Calculated properties

According to a mean-field microkinetic model on r2SCAN+rVV10//rev-vdW-DF2 (worse than guessing on published processes), thermal ALD of MoSi₂ by sequential MoF₆, then Si₂Cl₆, then H₂ exposures on Mo/Si-terminated tetragonal-phase MoSi₂(110) (doses: 10 Pa for 2 s then 100 Pa for 10 s then 100 Pa for 10 s, with 5 s purges) (remark: this model missed its lab check; some by-products' volatility is assumed; saturation is unsure, as dense layers rebuild the surface; a dose's limit may be the assumed depth at some temperatures) has a lower limit of the ALD temperature window (scanned from 50 to 400 °C) of 250 °C and an atomic layer deposition window, upper temperature (scanned 50–400 °C) of 400 °C.